- Be2Ge2As3P [C2], C on the P site (CP): r²SCAN with HSE06 band edges transition level above valence band (0/-1) 0.04 eV, transition level below conduction band (0/-1) 1.29 eV
- Gd2Si2O7 [P2_1/c]: r²SCAN formation energy -3.43 eV per atom
- paraguanajuatite (Bi2Se3), migration of the Bi vacancy, ion charge: 3, path: the easiest: r²SCAN+rVV10 on a learned potential's paths migration barrier 1.35 eV
- NiSi64 [P-43m], (100) facet, top layer 8 Si, then NiSi8: r²SCAN work function 4.62 eV
- Nb3Al2C [P4132], (111) surface, ending in Al over Nb3C: r²SCAN work function 4.01 eV
- CuLaOS [P4/nmm]: r²SCAN with HSE06 band edges p type limit above valence band -0.33 eV, n type limit below conduction band 1.93 eV
- tetragonal SiS2 [I-42d], As on Si's site: HSE06 transition level above valence band (+1/0) 2.03 eV, transition level below conduction band (+1/0) 2.17 eV, transition level above valence band (0/-1) 2.24 eV, transition level below conduction band (0/-1) 1.96 eV
- PbAs2F12 [P-4m2]: r²SCAN+rVV10 exfoliation energy 9.0 meV/Å², exfoliation energy 18 meV/atom, layer ionisation energy 10.57 eV
- Ti3NiIr2GaAl2 [Amm2], (131) surface, ending in NiAl over TiGaAl: r²SCAN work function 4.50 eV
- Zn5SeS4 [I-4m2], Se on S's site, site 4f at 0 0.5 0.65, in the growth that favours it most: r²SCAN with HSE06 band edges formation energy with Fermi level at valence band top (charge +2) 1.05 eV, formation energy with Fermi level at valence band top (charge 0) 0.06 eV
- NaP [P212121], S on P's site, site 4a at 0.15 0.18 0.12: r²SCAN with HSE06 band edges transition level above valence band (+1/0) 0.64 eV, transition level below conduction band (+1/0) 0.91 eV, transition level above valence band (0/-1) 1.02 eV, transition level below conduction band (0/-1) 0.53 eV
- hafnon (HfSiO4), Ti on the Hf site neighboring the Hf vacancy (TiHf–VHf): r²SCAN metastable transition level above valence band (0/-1) 0.92 eV, metastable transition level above valence band (-1/-2) 0.82 eV, metastable transition level above valence band (-2/-3) 1.30 eV